Simulation summary

C (Fd-3m), interstitial Zn, charge +2, no free-carrier scattering, 1e20 defects/cm³ by HSE06 (partly with r2SCAN force constants) + T-matrix and Boltzmann transport (remark: the same calculation in r2SCAN missed its lab check on dopants that give free carriers; may not be converged in the phonon mesh; from a small supercell, whose images affect the defect strongly) -> lattice thermal conductivity at 200 K 522 W/(m K), lattice thermal conductivity at 400 K 341 W/(m K), lattice thermal conductivity at 600 K 324 W/(m K)